| compound | system | functional | remark | segregation energy ΔE_seg from a bulk Ir substitutional site (negative if bound) [eV] |
|---|---|---|---|---|
| Ag at the coincidence interface of Ir(111) with Si-terminated 3C-SiC(111) | substituting on the most open Ir site, one solute atom per 0.77 nm², matched at 4:3 surface cells, rotated by 30°, SiC strained by 1.9% and 1.9% | r2SCAN | not checked against measurements; an idealized interface, with no sites tried inside the SiC | -0.81 |